ωB97M-V/SMD//B3LYP-D4 with no outer waters predicts that the neutral complex [Ni(C$_{2}$H$_{3}$O$_{2}$)$_{2}$(H$_{2}$O)$_{3}$] in water (distorted octahedral, triplet, ligand bound by 3 carboxyl O; ligand, in any protonation state: acetate) has a Ni charge in Knizia's intrinsic atomic orbital scheme of 1.37 e, a mean intrinsic atomic orbital charge per acetate ligand of -0.77 e, an average intrinsic atomic orbital (IAO) charge per coordinated water molecule of 0.05 e, a net atomic charge of the most positive H from IAO population analysis of 0.432 e and a Ni spin population of 1.77.